Calculated properties

B3LYP-D4/C-PCM gives the second intermediate along the reaction coordinate for Si–Ge cleavage by OH⁻ in water (SiGe modeled as a SiF3-Ge(SiH3)3 cluster) (3 further explicit waters, etchant at 1 mol/L, associative path; at this point: with the bond broken and a new group on the center) an interatomic distance r(Si-Ge) for the bond to the departing group of 4.648 Å, a Si–O bond distance (new bond) of 1.576 Å and an angle θ between the newly formed bond and the bond to the leaving group (LG) of 57 degrees. HSE06 at r2SCAN's lattice gives interstitial H next to interstitial H in zinc-blende ZnS [F-43m] (charge 0, D2d symmetry) a length of the defect's H-H bond from a single-k-point calculation in a supercell of 64 sites of 0.745 Å. r²SCAN predicts that Fe migration by the interstitial mechanism in cubic Y2O3 [Ia-3] (path: the lowest for long-range travel, charge +3) (remark: the supercell may bias an open shell's anisotropy; not checked against measurements) has a migration barrier at a hydrostatic volumetric strain of -1.5% of 1.342 eV, a migration barrier at a hydrostatic volumetric strain of +1.5% of 1.405 eV, an activation energy for migration in the most favorable orientation, (001) biaxial strain of -2% of 1.262 eV, an activation energy for migration in the most favorable orientation, (001) biaxial strain of +2% of 1.315 eV, a migration energy at -1% strain under uniaxial stress along [110], most favorable orientation of 1.319 eV and a migration energy at +1% strain under uniaxial stress along [110], most favorable orientation of 1.344 eV. harmonic transition-state theory on RPBE//rev-vdW-DF2 predicts that the reaction Me-amd* → CH3NC(CH3)NCH2* + H* on Ru(10-15) precovered with 17.7 Si per nm² (1.35 nm² cell, Me-amd: N,N'-dimethylacetamidinate) (remark: an adsorbed state may be short-lived; the surface itself rearranges; the layer rearranges into a lower form than its reference; the layer is metastable; a lower path, on which other bonds change too, may exist) has a log10 kb (s⁻¹ per site, unit coverages) at 300 °C of -5.1. r²SCAN gives Nb self-diffusion along the Σ3 (112)[1-10] symmetric tilt grain boundary in bcc Nb (remark: this method missed its lab check; may depend on the cell's width) an Em of the Nb self-interstitial along [1-10] of 1.04 eV. r2SCAN+rVV10 on rescaled r2SCAN geometries gives interstitial F in TaB2 [P6/mmm] (under 1 bar each of HF and H2, if no compound forms) (remark: not checked against measurements; the real crystal is probably full of vacancies, unlike this ideal one) a log10 of the fluorine solubility (atoms per host atom) at 100 °C of -85.4, a log10 of the fluorine solubility (atoms per host atom) at 400 °C of -49.5 and a log10 of the fluorine solubility (atoms per host atom) at 800 °C of -32.8. GGA-PBEsol gives interstitial N at the coincidence interface of tetragonal MoSi2(110) with β-Si3N4(0001) (solute coverage 1 atom per 0.53 nm², 3:1 coincidence cell, 29.9° rotation, Si3N4 strained 3.1% and 2.8%) (remark: not checked against measurements; an idealized interface, with no sites tried inside the Si3N4) an E_seg at the most stable site, relative to a bulk MoSi2 interstitial site (negative = bound) of -3.92 eV. r²SCAN predicts that a rhenium-on-gallium substitution (ReGa) in GaAs (charge state 0) has a 4-atom average of the As net atomic charge (Bader) at 2.4 Å from the defect center of -0.55 e and a 11-atom average of the Ga net atomic charge (Bader) at 4.0 Å from the defect center of 0.64 e. HSE06-D3(BJ)//r2SCAN+rVV10 predicts that a neutral As atom on N's site in adsorbate-free AlN(11-20) (simulation box cross-sectional area: 1.07 nm2) (remark: its k-points omit Γ, so the gap may be too wide) has a calculated gap of the thin slab with its surface states (with As in the third atomic layer) of 3.84 eV, a highest occupied level of the slab (with As in the third atomic layer, relative to vacuum) of -5.75 eV, a lowest unoccupied level of the slab (with As in the third atomic layer, relative to vacuum) of -1.91 eV, a calculated gap of the thin slab with its surface states (with As in the fourth atomic layer) of 3.90 eV, a highest occupied level of the slab (with As in the fourth atomic layer, relative to vacuum) of -5.73 eV and a lowest unoccupied level of the slab (with As in the fourth atomic layer, relative to vacuum) of -1.83 eV. TASK on r2SCAN geometries predicts that bulk AlSb (F-43m) in which 3.12% of the aluminum sites are occupied by carbon (impurity density 5.4×10²⁰ cm⁻³) (non-SOC calculation, ordered array of charge-neutral dopants, undoped r2SCAN+rVV10 cell parameters) (remark: not checked against measurements) has a calculated band gap of the pristine host of 2.083 eV. ωB97X-D3(BJ) predicts that the gas-phase ligand exchange Cu(dmap)2 + SiH(CH3)3 → CuH(dmap) + Si(CH3)3(OCH(CH2N(CH3)2)(CH3)) (dmap: 1-dimethylamino-2-propoxide) has a length of the new copper–hydrogen bond in the first reaction product of 1.52 Å, a MBO(Cu–H) for the new bond in the first product of 0.94, a Hirshfeld atomic charge of copper in product 1 of 0.47 e, a r(Si–O) for the bond formed in the second product of 1.66 Å, a Mayer bond order of the second product's new silicon–oxygen bond of 1.11 and a q(Si) (Hirshfeld, second product) of 0.43 e. r2SCAN on HSE06 geometries gives a phosphorus–chlorine defect pair (PSi–ClC) in 4H-SiC [P63mc, #186] (4H polytype, charge +1, spin 1/2, on the hexagonal site of C and the hexagonal site of Si, about Cs symmetry, nucleus: Si with 4 C at 1.89 to 1.90 Å, 2.65 Å from the atom with the most spin) a net spin within the atom's Voronoi cell of 0.053 electrons. r2SCAN+rVV10 predicts that the band of the N-H stretch of hydrogen-bonded NH bonded to two Si (2 modes per cell) on amorphous Si3N4 with 4.3 F and 4.3 NH per nm² (computational cell 1.2 nm² in area) (remark: such values missed their lab check in r2SCAN+rVV10; one small patch, and a learned potential made the glass) has a mean harmonic wavenumber weighted by IR intensity of 3521 cm-1 and a harmonic wavenumber ν̃ of the deuterated analogue (D instead of H) of 2574 cm-1. HSE gives a lutetium–fluorine defect pair (LuHf–FO) in monoclinic HfO2 [P21/c, #14] (charge +1, spin 1/2, on the O site with 3 Hf at a mean 2.08 Å, about C1 symmetry, nucleus: F with 2 Hf at 2.11 to 2.27 Å and 1 Lu at 2.22 Å, part of the defect, 2.8 Å from the atom with the most spin) (remark: in a test radical the isotropic part was over 25% off the all-electron value) a principal value of A(¹⁹F) with the smallest magnitude of -4.22 MHz, an intermediate-magnitude principal value of the ¹⁹F hyperfine tensor of -4.56 MHz, a principal fluorine-19 hyperfine coupling of greatest magnitude of 9.40 MHz and a core-polarisation correction to a_iso(¹⁹F) of -1.65 MHz. CCSD(T)//ωB97X-D3(BJ) predicts that gaseous AlMe(NMe2)2 (name: bis(dimethylamido)(methyl)aluminium) (remark: not checked against measurements) has an AIE of 7.63 eV. LAK on r2SCAN geometries predicts that an O atom (bonded to 2 In and 1 Ga; 2.82 Å from the defect) at an O vacancy (charge 0; the missing O was bonded to 1 In and 3 Ga; nearest metals Ga at 1.6 Å, Ga at 1.7 Å, Ga at 2.3 Å, In at 2.7 Å and Ga at 3.2 Å) in a-InGaO (In:Ga = 1:2) (remark: such values missed their lab check; a learned potential made the glass) has a ¹⁷O quadrupolar coupling constant C_Q of 4.80 MHz.